DFT results

We ran r²SCAN+rVV10 on Pt2RhS6 (space group C2/m) and found that its interband ε2 at 0.5 eV is 18, its interband ε2 at 0.75 eV is 20, its interband ε2 at 1 eV is 4.9, its interband ε2 at 1.25 eV is 3.4, its interband ε2 at 1.5 eV is 5.6 and its interband ε2 at 2 eV is 9.0.

We ran r²SCAN on tetragonal Al2AuSc3 (space group P4/mmm) and found that its interband ε2 at 3 eV is 12 and its interband ε2 at 5 eV is 6.8.

We ran r²SCAN on orthorhombic Ga2PdHo (space group Cmcm) and found that its interband ε2 at 3 eV is 11 and its interband ε2 at 5 eV is 10.

We ran r²SCAN on orthorhombic Mg6Ca6Ba (space group Immm) and found that its interband ε2 at 0.5 eV is 99, its interband ε2 at 0.75 eV is 36, its interband ε2 at 1 eV is 20, its interband ε2 at 1.25 eV is 12, its interband ε2 at 1.5 eV is 7.1 and its interband ε2 at 2 eV is 4.7.

We ran r²SCAN on rhombohedral Ga3TcMg2 (space group R-3m) and found that its interband ε2 at 3 eV is 20 and its interband ε2 at 5 eV is 12.

We ran r²SCAN on URh6Si4 (space group P-6m2) and found that its interband ε2 at 0.5 eV is 38, its interband ε2 at 0.75 eV is 33, its interband ε2 at 1 eV is 33, its interband ε2 at 1.25 eV is 26, its interband ε2 at 1.5 eV is 25 and its interband ε2 at 2 eV is 25.

When tetragonal Fe3Mn (space group I4/mmm) is calculated with r²SCAN, the interband ε2 at 3 eV is 15 and the interband ε2 at 5 eV is 6.7.

When hexagonal Co3W (space group P-6m2) is calculated with r²SCAN, the interband ε2 at 0.5 eV is 76, the interband ε2 at 0.75 eV is 65, the interband ε2 at 1 eV is 63, the interband ε2 at 1.25 eV is 65, the interband ε2 at 1.5 eV is 51 and the interband ε2 at 2 eV is 36.

When tetragonal Ga2IrNi9 (space group P4/mmm) is calculated with r²SCAN, the interband ε2 at 3 eV is 11 and the interband ε2 at 5 eV is 6.0.

When Ca2Ir3ZnAl4 (space group P-4m2) is calculated with r²SCAN, the interband ε2 at 0.5 eV is 97, the interband ε2 at 0.75 eV is 64, the interband ε2 at 1 eV is 47, the interband ε2 at 1.25 eV is 32, the interband ε2 at 1.5 eV is 24 and the interband ε2 at 2 eV is 15.

We ran r²SCAN on tetragonal VSb2 (vanadium diantimonide) (space group I4/mcm) and found that its interband ε2 at 3 eV is 27 and its interband ε2 at 5 eV is 11.

When monoclinic Ag2Cu3Pd2 (space group C2/m) is calculated with r²SCAN, the interband ε2 at 0.5 eV is 65, the interband ε2 at 0.75 eV is 30, the interband ε2 at 1 eV is 20, the interband ε2 at 1.25 eV is 16, the interband ε2 at 1.5 eV is 16 and the interband ε2 at 2 eV is 13.

When Mg2Ni2In (space group C2/c) is calculated with r²SCAN, the interband ε2 at 3 eV is 15 and the interband ε2 at 5 eV is 4.8.

We ran r²SCAN on Y2PdAu (space group P4/mmm) and found that its interband ε2 at 0.5 eV is 42, its interband ε2 at 0.75 eV is 19, its interband ε2 at 1 eV is 14, its interband ε2 at 1.25 eV is 12, its interband ε2 at 1.5 eV is 7.1 and its interband ε2 at 2 eV is 4.0.

We ran r²SCAN on monoclinic ZnAu11La (space group C2/m) and found that its interband ε2 at 0.5 eV is 106, its interband ε2 at 0.75 eV is 61, its interband ε2 at 1 eV is 49, its interband ε2 at 1.25 eV is 34, its interband ε2 at 1.5 eV is 23 and its interband ε2 at 2 eV is 15.

We ran r²SCAN on Ca2Al3Sn (space group R-3m) and found that its interband ε2 at 3 eV is 16 and its interband ε2 at 5 eV is 5.6.